## Ni at the Σ5 (310)[001] symmetric tilt grain boundary in fcc Ag, most stable interstitial site, one solute atom per 1.07 nm²
r2SCAN meta-GGA results
remark: this method missed its lab check
impurity segregation energy with respect to the substitutional position in bulk Ag (negative = attractive): -0.31 eV